Calculated properties

Br2 Cl6 Tl3 U1 (C2/m, #12) | r2SCAN+rVV10 | valence-band effective DOS at 300 K: 8.6e+19 per cm³ | valence-band separation E_v1 − E_v2 within the VBM spin channel: 0.23 eV | E_VBM − E_VBM(opposite spin): 0.01 eV
thallium magnesium titanium chloride TlMgTiCl₆ (Cc, #9) | r2SCAN+U+rVV10 | valence-band effective DOS at 300 K: 4.7e+20 per cm³ | valence-band separation E_v1 − E_v2 within the VBM spin channel: 0.00 eV | E_VBM − E_VBM(opposite spin): 0.96 eV
Cs2Ni(SO4)2·6H2O (P21/c) | r2SCAN+U | valence-band effective DOS at 300 K: 4.1e+20 per cm³ | valence-band separation E_v1 − E_v2 within the VBM spin channel: 0.00 eV | E_VBM − E_VBM(opposite spin): 0.10 eV
Np1 O8 S2 Tl1 (C2/m, #12) | r2SCAN | valence-band effective DOS at 300 K: 1.3e+21 per cm³ | valence-band separation E_v1 − E_v2 within the VBM spin channel: 0.08 eV | E_VBM − E_VBM(opposite spin): 2.93 eV
thallium indium plutonium iodide TlIn₂PuI₆ (R3, #146) | r2SCAN+rVV10 | valence-band effective DOS at 300 K: 2.9e+19 per cm³ | valence-band separation E_v1 − E_v2 within the VBM spin channel: 0.09 eV | E_VBM − E_VBM(opposite spin): 0.14 eV
strontium erbium molybdenum oxide Sr₂ErMoO₆ (P2₁/c, #14) | r2SCAN+U | valence-band effective DOS at 300 K: 1.5e+20 per cm³ | valence-band separation E_v1 − E_v2 within the VBM spin channel: 0.00 eV | E_VBM − E_VBM(opposite spin): 1.85 eV
Rb4ScPu3S8 (R-3m) | r2SCAN+rVV10 | valence-band effective DOS at 300 K: 1.2e+21 per cm³ | valence-band separation E_v1 − E_v2 within the VBM spin channel: 0.00 eV | E_VBM − E_VBM(opposite spin): 1.80 eV
Br6 I2 K3 U1 (C2/m, #12) | r2SCAN+U | valence-band effective DOS at 300 K: 6.9e+20 per cm³ | valence-band separation E_v1 − E_v2 within the VBM spin channel: 0.00 eV | E_VBM − E_VBM(opposite spin): 0.01 eV
GdPdSbO6 (P312) | r2SCAN | valence-band effective DOS at 300 K: 6.3e+20 per cm³ | valence-band separation E_v1 − E_v2 within the VBM spin channel: 0.06 eV | E_VBM − E_VBM(opposite spin): 0.02 eV
Na2 Pu1 Sb1 Se4 (P2/m, #10) | r2SCAN+rVV10 | valence-band effective DOS at 300 K: 3.4e+20 per cm³ | valence-band separation E_v1 − E_v2 within the VBM spin channel: 0.00 eV | E_VBM − E_VBM(opposite spin): 0.48 eV
Mo1 O8 S2 (P1̄, #2) | r2SCAN+U+rVV10 | valence-band effective DOS at 300 K: 2.6e+20 per cm³ | valence-band separation E_v1 − E_v2 within the VBM spin channel: 0.91 eV | E_VBM − E_VBM(opposite spin): 1.02 eV
CsMnGa₂(PO₄)₃·2H₂O (C2/c, #15) | r2SCAN+U | valence-band effective DOS at 300 K: 1e+21 per cm³ | valence-band separation E_v1 − E_v2 within the VBM spin channel: 0.00 eV | E_VBM − E_VBM(opposite spin): 1.41 eV
H2 I4 La1 Pu1 (P6̄m2, #187) | r2SCAN+rVV10 | valence-band effective DOS at 300 K: 8.4e+20 per cm³ | valence-band separation E_v1 − E_v2 within the VBM spin channel: 0.15 eV | E_VBM − E_VBM(opposite spin): 1.28 eV
francium europium iodide FrEuI₃ (Cmcm, #63) | r2SCAN+rVV10 | valence-band effective DOS at 300 K: 2.5e+21 per cm³ | valence-band separation E_v1 − E_v2 within the VBM spin channel: 0.00 eV | E_VBM − E_VBM(opposite spin): 2.68 eV
lanthanum gadolinium vanadium oxide LaGd₃V₄O₁₆ (C222, #21) | r2SCAN | valence-band effective DOS at 300 K: 5.8e+20 per cm³ | valence-band separation E_v1 − E_v2 within the VBM spin channel: 0.00 eV | E_VBM − E_VBM(opposite spin): 0.00 eV
sodium lead manganese chloride NaPbMnCl₆ (C2, #5) | r2SCAN+U+rVV10 | valence-band effective DOS at 300 K: 2.5e+19 per cm³ | valence-band separation E_v1 − E_v2 within the VBM spin channel: 0.32 eV | E_VBM − E_VBM(opposite spin): 0.18 eV